Computed values

α-YSF by r²SCAN -> net magnetic moment 0.0 μB per atom
SnZnNiMn₆ in Cm by r²SCAN -> density 7.23 g/cm³, energy above competing phases 45 meV/atom, cohesive energy 3.27 eV/atom, states at Fermi level 0.45 per eV per atom
Co₇Mn₄Si₄ in P4̄3m by r²SCAN -> net magnetic moment 1.2 μB per atom
alpha-Cr₂O₃ by r2SCAN+U -> density 5.20 g/cm³ [experiment: density 5.21 g/cm³ (eskolaite, 298 K)]
MnKSb in P4/nmm by PBE -> formation energy -0.2 eV per atom
Al₂BeO₄ in Fd3̄m by HSE06 -> calculated least direct gap 8.64 eV [experiment: Al2BeO4 (chrysoberyl, Pnma): band gap 9.0 eV (single crystal)]
CrVO3 in Cmcm by r2SCAN+U -> formation energy -2.2 eV per atom
ZnAc2HfO6 in I4/m by r²SCAN -> density 9.60 g/cm³, cohesive energy 6.51 eV/atom
TlRu₂Mn₄Te₂ in P4/mmm by r²SCAN -> largest atomic moment 3.69 μB, magnetisation 0.00 T, size of the spin polarisation at Fermi level 0.0 %, lead of parallel spins over the best other order -202.8 meV per magnetic atom
AlSrBaF₇ in P4/nmm by r²SCAN -> net magnetic moment 0.0 μB per atom
half-Heusler NiMnAs by PBE -> net magnetic moment 1.3 μB per atom
Fe₂LaBaO₅ in P4/mmm by r2SCAN+U -> largest atomic moment 3.69 μB, magnetisation 0.00 T, lead of parallel spins over the best other order -121 meV per magnetic atom
Mn2BeAl in Fm-3m by r²SCAN -> largest atomic moment 2.35 μB, magnetisation 1.17 T
Zn2NiCo2Se5 in P-4m2 by r²SCAN -> volume 22 Å³ per atom
CrNdO₃ in Pnma by r²SCAN -> smallest cell that fits Fe(001) within 2% 147 Å², strain at the best simple match to Fe(001) 5.5 %
PtFe₆MnN₂ in P4/mmm by r²SCAN -> largest atomic moment 3.11 μB, magnetisation 2.10 T, size of the spin polarisation at Fermi level 66 %, lead of parallel spins over the best other order 20.9 meV per magnetic atom
scheelite-type WSrO₄ by r²SCAN -> net magnetic moment 0.0 μB per atom
BaSrAl2O5 in P4/mmm by r²SCAN -> volume 12 Å³ per atom
L10 MnPd in P4/mmm by r²SCAN -> net magnetic moment 0.0 μB per atom
AlFe₃O₆ in R32 by PBE+U -> volume 10 Å³ per atom
Ca₉Sb₂As₄O₂ in I4/m by r2SCAN+rVV10 -> volume 25 Å³ per atom
Li2SrF4 in I422 by r²SCAN -> capacity for Li of the first step of oxidation 302 mAh/g, capacity for Li of the first step of reduction 881 mAh/g
Ba3Pb2Fe4O11 in I4/mmm by r²SCAN -> formation energy -2.0 eV per atom
AlFeO₃ in R3c by r2SCAN+U -> largest atomic moment 3.92 μB, magnetisation 0.00 T, lead of parallel spins over the best other order -138 meV per magnetic atom [experiment: AlFeO3 (orthorhombic, Pna21): saturation moment per atom 0.08 μB (powder, approximate, spontaneous magnetization per Fe)]